Relaxed structures from a DFT study of the reaction Si-H* + ZnEt2 → Si-ZnEt* + C2H6 (ligand exchange on a hydrogen-ended surface) on 4H-SiC(0001), with one H on each top Si atom

They can include metastable forms, forms that only their symmetry keeps from distorting, and reference structures, such as a clean host or a free molecule. Many lattices were held, and may come from another functional. Learned potentials proposed many of the starting structures, and made any amorphous part.

A slab (52 C, 34 H, 48 Si and 1 Zn atoms), relaxed in r2SCAN+rVV10 with the first 36 atoms held:
135
Lattice="10.6518 0 0 -5.3259 9.2248 0 0 0 27.5" pbc="T T F"
H 0 0 6
H 5.326 0 6
H 2.663 1.537 6
H 7.989 1.537 6
H 0 3.075 6
H 5.326 3.075 6
H -2.663 4.612 6
H 2.663 4.612 6
H 0 6.15 6
H 5.326 6.15 6
H -2.663 7.687 6
H 2.663 7.687 6
C 0 0 7.098
C 5.326 0 7.098
C 2.663 1.537 7.098
C 7.989 1.537 7.098
C 0 3.075 7.098
C 5.326 3.075 7.098
C -2.663 4.612 7.098
C 2.663 4.612 7.098
C 0 6.15 7.098
C 5.326 6.15 7.098
C -2.663 7.687 7.098
C 2.663 7.687 7.098
Si 3.551 0 7.729
Si 8.877 0 7.729
Si 0.888 1.537 7.729
Si 6.214 1.537 7.729
Si -1.775 3.075 7.729
Si 3.551 3.075 7.729
Si 0.888 4.612 7.729
Si 6.213 4.612 7.729
Si -1.775 6.15 7.729
Si 3.551 6.15 7.729
Si -4.438 7.687 7.729
Si 0.888 7.687 7.729
C 3.551 0 9.616
C 8.877 0 9.616
C 0.888 1.538 9.616
C 6.214 1.537 9.616
C -1.775 3.075 9.615
C 3.551 3.075 9.616
C 0.887 4.612 9.616
C 6.213 4.612 9.616
C 3.551 6.15 9.616
C -1.775 6.15 9.616
C -4.438 7.687 9.616
C 0.888 7.688 9.616
Si 0 0 10.245
Si 5.326 0 10.245
Si 2.663 1.538 10.244
Si 7.989 1.538 10.244
Si 0 3.075 10.244
Si 5.326 3.075 10.244
Si -2.663 4.612 10.245
Si 2.663 4.612 10.245
Si 5.326 6.15 10.244
Si 0 6.15 10.244
Si -2.663 7.688 10.244
Si 2.663 7.687 10.244
C 0 0 12.127
C 5.325 0 12.127
C 2.663 1.538 12.127
C 7.989 1.538 12.126
C 0 3.075 12.126
C 5.326 3.075 12.127
C -2.663 4.612 12.127
C 2.663 4.612 12.127
C 0 6.15 12.126
C 5.326 6.15 12.127
C -2.663 7.688 12.127
C 2.663 7.687 12.127
Si 1.775 0 12.761
Si 7.101 0.001 12.761
Si -0.888 1.538 12.762
Si 4.438 1.538 12.762
Si 1.775 3.075 12.762
Si 7.101 3.075 12.761
Si -0.887 4.613 12.76
Si 4.438 4.612 12.76
Si 1.775 6.15 12.761
Si -3.55 6.15 12.76
Si -0.888 7.688 12.762
Si 4.438 7.688 12.76
C -0.886 4.613 14.65
C 1.775 0.001 14.653
C 7.1 0.001 14.651
C -0.888 1.538 14.655
C 4.438 1.538 14.655
C 1.775 3.075 14.653
C 7.101 3.075 14.652
C 4.438 4.613 14.652
C 1.775 6.15 14.653
C -3.55 6.151 14.651
C -0.888 7.688 14.655
C 4.438 7.688 14.653
Si 0 0 15.27
Si 5.327 0 15.272
Si 2.662 1.538 15.271
Si 7.988 1.537 15.272
Si -0.001 3.076 15.271
Si 5.326 3.076 15.269
Si -2.661 4.612 15.265
Si 2.662 4.612 15.27
Si 0 6.149 15.272
Si 5.326 6.151 15.263
Si -2.663 7.688 15.27
Si 2.661 7.689 15.268
H 5.33 0.001 16.762
H 2.662 1.537 16.761
H 7.986 1.537 16.762
H -0.003 3.077 16.761
H 5.32 3.083 16.76
H -2.654 4.611 16.75
H 2.665 4.607 16.759
H 0 6.147 16.762
H 5.328 6.15 16.759
H -2.668 7.689 16.76
H 2.655 7.693 16.754
H -5.322 9.22 16.76
H 6.92 3.473 18.594
H -2.921 5.914 18.599
H 3.03 6.239 18.557
H 3.81 8.678 18.7
H 8.46 3.661 19.423
Zn 5.37 6.056 19.417
C 7.401 3.946 19.456
C 7.213 5.468 19.459
C 3.525 6.637 19.452
C 3.324 8.155 19.531
H 2.263 8.432 19.502
H 6.972 3.482 20.35
H -2.956 5.901 20.345
H 3.025 6.151 20.3
H 3.741 8.573 20.452

A slab (52 C, 34 H, 48 Si and 1 Zn atoms), relaxed in r2SCAN+rVV10 with the first 36 atoms held:
135
Lattice="10.6518 0 0 -5.3259 9.2248 0 0 0 27.5" pbc="T T F"
H 0 0 6
H 5.326 0 6
H 2.663 1.537 6
H 7.989 1.537 6
H 0 3.075 6
H 5.326 3.075 6
H -2.663 4.612 6
H 2.663 4.612 6
H 0 6.15 6
H 5.326 6.15 6
H -2.663 7.687 6
H 2.663 7.687 6
C 0 0 7.098
C 5.326 0 7.098
C 2.663 1.537 7.098
C 7.989 1.537 7.098
C 0 3.075 7.098
C 5.326 3.075 7.098
C -2.663 4.612 7.098
C 2.663 4.612 7.098
C 0 6.15 7.098
C 5.326 6.15 7.098
C -2.663 7.687 7.098
C 2.663 7.687 7.098
Si 3.551 0 7.729
Si 8.877 0 7.729
Si 0.888 1.537 7.729
Si 6.214 1.537 7.729
Si -1.775 3.075 7.729
Si 3.551 3.075 7.729
Si 0.888 4.612 7.729
Si 6.213 4.612 7.729
Si -1.775 6.15 7.729
Si 3.551 6.15 7.729
Si -4.438 7.687 7.729
Si 0.888 7.687 7.729
C 3.551 0 9.617
C 8.877 0 9.616
C 0.888 1.538 9.615
C 6.214 1.537 9.617
C -1.775 3.075 9.617
C 3.551 3.075 9.617
C 0.888 4.613 9.617
C 6.214 4.612 9.615
C -1.775 6.15 9.616
C 3.551 6.15 9.615
C -4.438 7.687 9.615
C 0.887 7.688 9.616
Si 0.001 0.001 10.242
Si 5.326 0 10.245
Si 2.663 1.538 10.245
Si 7.989 1.537 10.244
Si 0.001 3.075 10.244
Si 5.326 3.075 10.245
Si -2.663 4.612 10.245
Si 2.663 4.613 10.245
Si 5.326 6.149 10.242
Si 0 6.15 10.245
Si -2.663 7.687 10.244
Si 2.662 7.687 10.242
C 0.002 0.002 12.124
C 5.326 0 12.129
C 2.664 1.539 12.129
C 7.989 1.537 12.129
C 0.001 3.075 12.128
C 5.327 3.076 12.128
C -2.663 4.612 12.128
C 2.664 4.613 12.129
C 5.327 6.149 12.122
C 0 6.151 12.129
C -2.663 7.687 12.128
C 2.662 7.687 12.124
Si 1.776 0 12.759
Si 7.102 0 12.761
Si -0.887 1.537 12.76
Si 4.439 1.539 12.762
Si 1.776 3.076 12.763
Si 7.101 3.075 12.761
Si -0.887 4.613 12.76
Si 4.441 4.616 12.763
Si 1.776 6.15 12.76
Si 7.097 6.15 12.764
Si -0.889 7.687 12.763
Si 4.44 7.686 12.753
C 4.437 7.689 14.631
C 1.775 -0.001 14.654
C 7.101 0.001 14.656
C -0.887 1.539 14.655
C 4.438 1.537 14.656
C 1.775 3.075 14.658
C 7.1 3.075 14.655
C -0.885 4.612 14.652
C 4.44 4.613 14.651
C 7.1 6.15 14.653
C 1.777 6.15 14.656
C -0.888 7.688 14.658
Si 5.326 0.001 15.273
Si 2.662 1.536 15.271
Si 7.989 1.539 15.271
Si 0 3.076 15.272
Si 5.323 3.08 15.267
Si -2.662 4.616 15.262
Si 2.67 4.612 15.265
Si 0.001 6.149 15.271
Si 5.324 6.153 15.334
Si -2.666 7.683 15.267
Si 2.672 7.688 15.254
Si 5.321 9.218 15.253
H -2.653 4.618 16.749
H 5.317 9.189 16.749
H 5.329 0.003 16.764
H 2.661 1.533 16.762
H 7.991 1.536 16.762
H -0.006 3.077 16.763
H 5.316 3.086 16.759
H 2.681 4.62 16.761
H -0.001 6.147 16.762
H -2.676 7.685 16.762
H 2.7 7.68 16.752
Zn 5.078 6.458 17.67
H 7.061 3.445 18.505
H -2.962 5.91 18.768
H 3.548 8.827 18.89
H 5.227 9.108 19.327
H -1.697 4.852 19.381
C 6.97 3.97 19.459
C -2.736 5.16 19.534
C 4.623 7.009 19.477
H 5.925 4.279 19.569
C 4.342 8.513 19.576
H 3.736 6.438 19.782
H 5.424 6.72 20.166
H 7.178 3.246 20.251
H -2.797 5.66 20.504
H 4.028 8.807 20.584

A slab (52 C, 34 H, 48 Si and 1 Zn atoms), relaxed in r2SCAN+rVV10 with the first 36 atoms held:
135
Lattice="10.6518 0 0 -5.3259 9.2248 0 0 0 27.5" pbc="T T F"
H 0 0 6
H 5.326 0 6
H 2.663 1.537 6
H 7.989 1.537 6
H 0 3.075 6
H 5.326 3.075 6
H -2.663 4.612 6
H 2.663 4.612 6
H 0 6.15 6
H 5.326 6.15 6
H -2.663 7.687 6
H 2.663 7.687 6
C 0 0 7.098
C 5.326 0 7.098
C 2.663 1.537 7.098
C 7.989 1.537 7.098
C 0 3.075 7.098
C 5.326 3.075 7.098
C -2.663 4.612 7.098
C 2.663 4.612 7.098
C 0 6.15 7.098
C 5.326 6.15 7.098
C -2.663 7.687 7.098
C 2.663 7.687 7.098
Si 3.551 0 7.729
Si 8.877 0 7.729
Si 0.888 1.537 7.729
Si 6.214 1.537 7.729
Si -1.775 3.075 7.729
Si 3.551 3.075 7.729
Si 0.888 4.612 7.729
Si 6.213 4.612 7.729
Si -1.775 6.15 7.729
Si 3.551 6.15 7.729
Si -4.438 7.687 7.729
Si 0.888 7.687 7.729
C 3.551 0 9.616
C 8.877 0 9.616
C 0.888 1.537 9.615
C 6.214 1.538 9.616
C -1.775 3.075 9.616
C 3.551 3.075 9.616
C 0.888 4.612 9.616
C 6.214 4.613 9.616
C -1.775 6.15 9.616
C 3.551 6.15 9.616
C -4.438 7.687 9.616
C 0.888 7.687 9.615
Si 0 0 10.245
Si 5.326 0 10.244
Si 2.663 1.537 10.244
Si 7.989 1.538 10.244
Si 0 3.075 10.244
Si 5.326 3.075 10.244
Si -2.663 4.613 10.244
Si 2.663 4.613 10.245
Si 5.326 6.15 10.245
Si 0 6.15 10.244
Si -2.663 7.687 10.245
Si 2.663 7.687 10.244
C 0 0 12.127
C 5.326 0 12.127
C 2.663 1.538 12.126
C 7.989 1.538 12.127
C 0 3.075 12.127
C 5.326 3.075 12.127
C -2.663 4.613 12.127
C 2.663 4.613 12.127
C 0.001 6.15 12.126
C 5.326 6.15 12.128
C -2.663 7.688 12.128
C 2.663 7.687 12.127
Si 1.775 0.001 12.761
Si 7.101 0 12.761
Si -0.888 1.537 12.761
Si 4.438 1.537 12.76
Si 1.776 3.075 12.76
Si 7.101 3.075 12.76
Si -0.887 4.613 12.759
Si 4.438 4.613 12.762
Si -3.551 6.15 12.763
Si 1.776 6.15 12.762
Si -0.887 7.687 12.761
Si 4.438 7.688 12.762
C 1.777 3.076 14.65
C -0.887 4.613 14.649
C 1.775 0.002 14.652
C 7.101 0.001 14.653
C -0.888 1.538 14.654
C 4.437 1.536 14.651
C 7.101 3.076 14.652
C 4.438 4.612 14.654
C -3.55 6.151 14.657
C 1.775 6.15 14.655
C -0.886 7.687 14.652
C 4.438 7.688 14.653
Si 0 0 15.272
Si 5.326 0 15.27
Si 2.662 1.539 15.271
Si 7.988 1.538 15.269
Si 0.002 3.076 15.266
Si 5.325 3.073 15.267
Si -2.661 4.612 15.265
Si 2.663 4.612 15.272
Si 0 6.149 15.269
Si 5.324 6.151 15.273
Si -2.661 7.691 15.268
Si 2.664 7.688 15.271
H 5.327 0.001 16.76
H 2.659 1.542 16.761
H 7.979 1.542 16.76
H 0.006 3.083 16.751
H 5.325 3.06 16.756
H -2.652 4.605 16.76
H 2.662 4.609 16.762
H -0.005 6.146 16.761
H 5.318 6.154 16.761
H -2.654 7.701 16.757
H 2.666 7.691 16.761
H -5.325 9.223 16.763
H -0.946 1.928 18.512
H 5.797 4.439 18.501
H -3.369 6.518 18.561
H 0.397 4.102 18.82
Zn 8.01 3.596 19.335
C -1.02 2.538 19.42
C 6.409 4.685 19.378
C 6.683 6.193 19.416
H 5.758 6.784 19.397
H 1.158 2.73 19.619
C 0.26 3.36 19.614
H 9.519 1.822 20.245
H 5.809 4.387 20.248
H -3.421 6.485 20.317
H 0.248 3.91 20.56

A slab (52 C, 34 H, 48 Si and 1 Zn atoms), relaxed in r2SCAN+rVV10 with the first 36 atoms held:
135
Lattice="10.6518 0 0 -5.3259 9.2248 0 0 0 27.5" pbc="T T F"
H 0 0 6
H 5.326 0 6
H 2.663 1.537 6
H 7.989 1.537 6
H 0 3.075 6
H 5.326 3.075 6
H -2.663 4.612 6
H 2.663 4.612 6
H 0 6.15 6
H 5.326 6.15 6
H -2.663 7.687 6
H 2.663 7.687 6
C 0 0 7.098
C 5.326 0 7.098
C 2.663 1.537 7.098
C 7.989 1.537 7.098
C 0 3.075 7.098
C 5.326 3.075 7.098
C -2.663 4.612 7.098
C 2.663 4.612 7.098
C 0 6.15 7.098
C 5.326 6.15 7.098
C -2.663 7.687 7.098
C 2.663 7.687 7.098
Si 3.551 0 7.729
Si 8.877 0 7.729
Si 0.888 1.537 7.729
Si 6.214 1.537 7.729
Si -1.775 3.075 7.729
Si 3.551 3.075 7.729
Si 0.888 4.612 7.729
Si 6.213 4.612 7.729
Si -1.775 6.15 7.729
Si 3.551 6.15 7.729
Si -4.438 7.687 7.729
Si 0.888 7.687 7.729
C 3.551 0 9.616
C 8.877 0 9.616
C 0.888 1.537 9.616
C 6.214 1.537 9.616
C -1.775 3.075 9.616
C 3.551 3.075 9.616
C 0.888 4.612 9.616
C 6.214 4.613 9.616
C -1.775 6.15 9.615
C 3.55 6.15 9.616
C -4.438 7.688 9.616
C 0.888 7.687 9.616
Si 0 0 10.245
Si 5.326 0 10.245
Si 2.663 1.538 10.245
Si 7.989 1.537 10.244
Si 0 3.075 10.244
Si 5.326 3.075 10.244
Si -2.663 4.612 10.244
Si 2.663 4.612 10.245
Si 0 6.15 10.244
Si 5.326 6.15 10.244
Si -2.663 7.688 10.244
Si 2.663 7.687 10.245
C 0 0 12.128
C 5.326 0 12.128
C 2.663 1.538 12.128
C 7.989 1.538 12.127
C 0 3.075 12.127
C 5.326 3.075 12.126
C -2.663 4.612 12.126
C 2.663 4.613 12.128
C 0 6.151 12.127
C 5.325 6.15 12.126
C -2.663 7.688 12.126
C 2.663 7.687 12.128
Si 1.775 0 12.762
Si 7.101 0.001 12.762
Si -0.888 1.538 12.762
Si 4.438 1.538 12.762
Si 1.775 3.075 12.763
Si 7.101 3.075 12.761
Si -0.887 4.613 12.76
Si 4.438 4.612 12.76
Si 1.775 6.15 12.762
Si -3.55 6.15 12.758
Si -0.888 7.688 12.762
Si 4.438 7.687 12.762
C -3.55 6.151 14.648
C 1.775 0.001 14.654
C 7.101 0.002 14.652
C -0.888 1.538 14.654
C 4.438 1.538 14.654
C 1.775 3.076 14.655
C 7.1 3.075 14.652
C -0.887 4.612 14.65
C 4.438 4.612 14.651
C 1.775 6.15 14.654
C -0.888 7.687 14.655
C 4.438 7.687 14.657
Si 0 0.001 15.272
Si 5.326 0.001 15.272
Si 2.663 1.538 15.271
Si 7.988 1.538 15.272
Si -0.001 3.076 15.271
Si 5.325 3.075 15.269
Si -2.662 4.613 15.265
Si 2.663 4.614 15.271
Si -0.001 6.149 15.272
Si 5.328 6.148 15.264
Si -2.664 7.687 15.269
Si 2.661 7.689 15.272
H 0.003 0.003 16.762
H 5.326 0.002 16.762
H 2.664 1.538 16.761
H 7.988 1.54 16.763
H -0.004 3.079 16.762
H 5.319 3.079 16.76
H -2.66 4.619 16.751
H 2.67 4.615 16.762
H -0.002 6.145 16.762
H 5.338 6.136 16.758
H -2.671 7.682 16.761
H 2.654 7.693 16.76
H 6.973 3.74 18.617
H 4.356 7.717 18.628
H -2.079 5.749 18.749
H 3.214 6.418 18.862
C 4.076 6.917 19.325
Zn 5.535 5.646 19.383
C 7.011 4.399 19.494
H -1.448 4.346 19.603
C -2.267 5.075 19.59
H 6.856 3.742 20.359
H -2.177 5.674 20.501
H 2.843 8.223 20.58
C 3.676 7.516 20.677
H 4.505 8.06 21.141
H 3.362 6.746 21.388

A slab (52 C, 34 H, 48 Si and 1 Zn atoms), relaxed in r2SCAN+rVV10 with the first 36 atoms held:
135
Lattice="10.6518 0 0 -5.3259 9.2248 0 0 0 27.5" pbc="T T F"
H 0 0 6
H 5.326 0 6
H 2.663 1.537 6
H 7.989 1.537 6
H 0 3.075 6
H 5.326 3.075 6
H -2.663 4.612 6
H 2.663 4.612 6
H 0 6.15 6
H 5.326 6.15 6
H -2.663 7.687 6
H 2.663 7.687 6
C 0 0 7.098
C 5.326 0 7.098
C 2.663 1.537 7.098
C 7.989 1.537 7.098
C 0 3.075 7.098
C 5.326 3.075 7.098
C -2.663 4.612 7.098
C 2.663 4.612 7.098
C 0 6.15 7.098
C 5.326 6.15 7.098
C -2.663 7.687 7.098
C 2.663 7.687 7.098
Si 3.551 0 7.729
Si 8.877 0 7.729
Si 0.888 1.537 7.729
Si 6.214 1.537 7.729
Si -1.775 3.075 7.729
Si 3.551 3.075 7.729
Si 0.888 4.612 7.729
Si 6.213 4.612 7.729
Si -1.775 6.15 7.729
Si 3.551 6.15 7.729
Si -4.438 7.687 7.729
Si 0.888 7.687 7.729
C 3.551 0 9.615
C 8.876 0 9.616
C 0.888 1.538 9.616
C 6.214 1.538 9.616
C -1.775 3.075 9.616
C 3.551 3.075 9.616
C 0.888 4.612 9.616
C 6.214 4.612 9.616
C -1.775 6.15 9.616
C 3.55 6.15 9.616
C -4.438 7.687 9.616
C 0.888 7.687 9.616
Si 0 0 10.244
Si 5.326 0 10.245
Si 2.663 1.538 10.244
Si 7.989 1.538 10.244
Si 0 3.075 10.245
Si 5.326 3.075 10.245
Si -2.663 4.612 10.244
Si 2.663 4.612 10.245
Si 0 6.15 10.244
Si 5.326 6.15 10.243
Si -2.663 7.688 10.243
Si 2.663 7.687 10.244
C 0 0 12.126
C 5.326 0.001 12.127
C 2.663 1.538 12.127
C 7.989 1.538 12.127
C 0 3.075 12.128
C 5.326 3.075 12.128
C -2.662 4.612 12.126
C 2.663 4.612 12.128
C 0 6.149 12.127
C 5.325 6.15 12.126
C -2.663 7.688 12.125
C 2.662 7.688 12.127
Si 1.775 0 12.76
Si 7.101 0.001 12.761
Si -0.888 1.538 12.762
Si 4.438 1.538 12.762
Si 1.775 3.075 12.762
Si 7.101 3.075 12.762
Si -0.888 4.612 12.763
Si 4.438 4.612 12.762
Si -3.55 6.149 12.757
Si 1.775 6.15 12.762
Si -0.887 7.687 12.76
Si 4.438 7.688 12.759
C -3.55 6.149 14.645
C 1.775 0 14.652
C 7.1 0.001 14.653
C -0.888 1.537 14.654
C 4.438 1.538 14.655
C 1.775 3.074 14.653
C 7.101 3.075 14.655
C -0.888 4.612 14.656
C 4.438 4.613 14.655
C 1.775 6.15 14.654
C -0.887 7.687 14.651
C 4.438 7.688 14.651
Si 0 -0.001 15.268
Si 5.325 0 15.272
Si 2.662 1.537 15.272
Si 7.989 1.537 15.271
Si 0.001 3.074 15.272
Si 5.326 3.075 15.272
Si -2.664 4.614 15.27
Si 2.662 4.612 15.274
Si 0 6.151 15.272
Si 5.33 6.152 15.261
Si -2.663 7.686 15.263
Si 2.662 7.689 15.268
H -2.669 7.677 16.747
H 2.661 1.535 16.762
H 7.989 1.536 16.761
H 0.002 3.071 16.762
H 5.326 3.076 16.762
H 2.658 4.608 16.762
H 7.981 4.623 16.761
H 0.002 6.153 16.763
H 5.348 6.162 16.754
H 2.663 7.697 16.757
H -0.003 9.222 16.762
H 5.323 9.217 16.76
H 3.325 6.336 18.584
H -3.444 8.896 18.557
H -1.918 6.837 18.746
H 4.352 4.944 18.815
C 4.073 5.907 19.263
Zn 5.628 7.062 19.254
C -3.482 8.221 19.421
C -2.14 7.498 19.59
H -1.302 8.203 19.671
H -3.663 8.869 20.289
H -2.123 6.877 20.491
H 2.572 5.041 20.606
C 3.458 5.685 20.649
H 3.145 6.627 21.111
H 4.165 5.212 21.337

A slab (52 C, 34 H, 48 Si and 1 Zn atoms), relaxed in r2SCAN+rVV10 with the first 36 atoms held:
135
Lattice="10.6518 0 0 -5.3259 9.2248 0 0 0 27.5" pbc="T T F"
H 0 0 6
H 5.326 0 6
H 2.663 1.537 6
H 7.989 1.537 6
H 0 3.075 6
H 5.326 3.075 6
H -2.663 4.612 6
H 2.663 4.612 6
H 0 6.15 6
H 5.326 6.15 6
H -2.663 7.687 6
H 2.663 7.687 6
C 0 0 7.098
C 5.326 0 7.098
C 2.663 1.537 7.098
C 7.989 1.537 7.098
C 0 3.075 7.098
C 5.326 3.075 7.098
C -2.663 4.612 7.098
C 2.663 4.612 7.098
C 0 6.15 7.098
C 5.326 6.15 7.098
C -2.663 7.687 7.098
C 2.663 7.687 7.098
Si 3.551 0 7.729
Si 8.876 0 7.729
Si 0.888 1.537 7.729
Si 6.214 1.537 7.729
Si -1.775 3.075 7.729
Si 3.551 3.075 7.729
Si 0.888 4.612 7.729
Si 6.214 4.612 7.729
Si -1.775 6.15 7.729
Si 3.551 6.15 7.729
Si -4.438 7.687 7.729
Si 0.888 7.687 7.729
C 3.551 0 9.616
C 8.877 0 9.616
C 0.888 1.537 9.616
C 6.214 1.537 9.616
C -1.775 3.075 9.616
C 3.551 3.075 9.616
C 0.888 4.612 9.616
C 6.214 4.612 9.616
C -1.775 6.15 9.616
C 3.551 6.15 9.616
C -4.438 7.687 9.616
C 0.888 7.687 9.616
Si 0.001 0 10.245
Si 5.326 0 10.245
Si 2.664 1.538 10.245
Si 7.989 1.537 10.244
Si 0.001 3.075 10.245
Si 5.326 3.074 10.244
Si -2.663 4.613 10.244
Si 2.663 4.612 10.244
Si 0 6.15 10.244
Si 5.327 6.15 10.244
Si -2.663 7.687 10.245
Si 2.663 7.687 10.245
C 0.001 0 12.127
C 5.326 0 12.128
C 2.664 1.538 12.128
C 7.989 1.537 12.126
C 0.001 3.075 12.127
C 5.326 3.074 12.126
C -2.662 4.613 12.127
C 2.663 4.612 12.127
C 0 6.15 12.127
C 5.326 6.15 12.127
C -2.663 7.687 12.127
C 2.663 7.687 12.127
Si 1.776 0 12.762
Si 7.102 0 12.761
Si -0.887 1.538 12.761
Si 4.439 1.537 12.762
Si 1.776 3.075 12.762
Si 7.102 3.074 12.758
Si -0.887 4.613 12.761
Si 4.438 4.612 12.758
Si -3.55 6.15 12.762
Si 1.775 6.15 12.761
Si -0.888 7.687 12.762
Si 4.439 7.688 12.761
C 7.102 3.075 14.648
C 4.438 4.612 14.647
C 1.776 0.001 14.653
C 7.102 0 14.653
C -0.888 1.538 14.653
C 4.44 1.538 14.656
C 1.776 3.075 14.655
C -0.887 4.612 14.653
C -3.551 6.15 14.656
C 1.775 6.151 14.653
C -0.888 7.687 14.653
C 4.439 7.688 14.653
Si 0.001 0.002 15.27
Si 2.664 1.538 15.274
Si 7.989 1.538 15.269
Si 0.001 3.075 15.271
Si 5.329 3.078 15.264
Si -2.662 4.61 15.268
Si 2.664 4.614 15.267
Si 5.323 6.148 15.265
Si -0.001 6.15 15.271
Si -2.663 7.689 15.272
Si 2.664 7.688 15.27
Si 0.001 9.223 15.272
H 0.001 0.007 16.759
H 2.664 1.535 16.763
H 7.985 1.542 16.759
H 0.001 3.076 16.761
H 5.34 3.097 16.753
H 2.668 4.621 16.757
H 7.99 4.598 16.757
H -0.002 6.149 16.761
H 5.309 6.133 16.755
H -2.662 7.696 16.762
H 2.667 7.688 16.761
H 0.003 9.215 16.76
H -3.434 6.115 18.447
H 3.489 3.194 18.521
H 5.519 1.61 18.591
H 5.146 7.641 18.606
Zn 5.381 4.64 19.316
C 6.584 6.157 19.342
H 4.114 0.943 19.412
C 4.841 1.764 19.437
C 4.16 3.137 19.387
C 5.869 7.511 19.418
H -4.083 8.353 19.354
H -3.383 6.046 20.193
H 5.436 1.639 20.347
H 3.515 3.266 20.266
H 5.315 7.624 20.355

A slab (50 C, 28 H, 48 Si and 1 Zn atoms), relaxed in r2SCAN+rVV10 with the first 36 atoms held:
127
Lattice="10.6518 0 0 -5.3259 9.2248 0 0 0 27.5" pbc="T T F"
H 0 0 6
H 5.326 0 6
H 2.663 1.537 6
H 7.989 1.537 6
H 0 3.075 6
H 5.326 3.075 6
H -2.663 4.612 6
H 2.663 4.612 6
H 0 6.15 6
H 5.326 6.15 6
H -2.663 7.687 6
H 2.663 7.687 6
C 0 0 7.098
C 5.326 0 7.098
C 2.663 1.537 7.098
C 7.989 1.537 7.098
C 0 3.075 7.098
C 5.326 3.075 7.098
C -2.663 4.612 7.098
C 2.663 4.612 7.098
C 0 6.15 7.098
C 5.326 6.15 7.098
C -2.663 7.687 7.098
C 2.663 7.687 7.098
Si 3.551 0 7.729
Si 8.877 0 7.729
Si 0.888 1.537 7.729
Si 6.214 1.537 7.729
Si -1.775 3.075 7.729
Si 3.551 3.075 7.729
Si 0.888 4.612 7.729
Si 6.213 4.612 7.729
Si -1.775 6.15 7.729
Si 3.551 6.15 7.729
Si -4.438 7.687 7.729
Si 0.888 7.687 7.729
C 3.551 0.001 9.616
C 8.877 0 9.616
C 0.888 1.538 9.616
C 6.214 1.537 9.616
C -1.775 3.075 9.616
C 3.551 3.075 9.616
C 0.887 4.613 9.616
C 6.214 4.612 9.615
C -1.776 6.15 9.616
C 3.55 6.15 9.615
C -4.438 7.688 9.615
C 0.887 7.687 9.616
Si 0.001 0 10.244
Si 5.326 0 10.245
Si 2.664 1.538 10.245
Si 7.989 1.537 10.245
Si 0 3.075 10.245
Si 5.327 3.075 10.244
Si -2.663 4.612 10.244
Si 2.663 4.613 10.244
Si -0.001 6.15 10.245
Si 5.326 6.15 10.242
Si -2.663 7.688 10.244
Si 2.662 7.687 10.244
C 0.002 0.001 12.126
C 5.325 0 12.129
C 2.664 1.539 12.129
C 7.989 1.537 12.129
C 0 3.075 12.129
C 5.327 3.075 12.126
C 2.663 4.613 12.127
C 7.988 4.611 12.126
C -0.001 6.15 12.13
C 5.326 6.15 12.121
C -2.663 7.689 12.126
C 2.662 7.686 12.126
Si 1.776 0 12.761
Si -0.887 1.537 12.762
Si 4.439 1.539 12.763
Si 1.776 3.077 12.763
Si 7.101 3.075 12.761
Si -0.889 4.612 12.763
Si 4.44 4.615 12.76
Si 1.775 6.15 12.761
Si 7.098 6.15 12.758
Si -0.889 7.687 12.763
Si 4.439 7.685 12.758
Si 1.775 9.224 12.762
C 4.438 4.611 14.645
C -3.55 6.15 14.641
C 4.437 7.688 14.642
C 1.775 -0.001 14.656
C 7.101 0 14.657
C -0.887 1.537 14.657
C 4.439 1.537 14.657
C 1.775 3.076 14.658
C 7.101 3.076 14.657
C -0.888 4.612 14.658
C 1.776 6.15 14.656
C -0.888 7.687 14.659
Si 5.326 0 15.273
Si 2.663 1.537 15.272
Si 7.989 1.538 15.272
Si 0 3.075 15.274
Si 5.322 3.081 15.265
Si -2.668 4.62 15.263
Si 2.67 4.613 15.265
Si 0.001 6.149 15.272
Si 5.324 6.15 15.323
Si -2.668 7.681 15.263
Si 2.67 7.688 15.263
Si 5.323 9.218 15.262
H 5.328 0 16.764
H 2.663 1.536 16.763
H 7.989 1.538 16.762
H 0 3.074 16.764
H 5.32 3.096 16.76
H 2.686 4.62 16.761
H 7.968 4.635 16.759
H 0.004 6.149 16.763
H -2.686 7.669 16.76
H 2.687 7.683 16.759
H 5.322 9.197 16.759
Zn 5.386 6.216 17.679
C 5.595 6.378 19.598
H -2.893 6.716 19.58
H -3.839 8.198 19.565
H 5.64 5.373 20.035
H 4.698 6.85 20.016
C -3.805 7.181 19.969
H -3.683 7.272 21.054
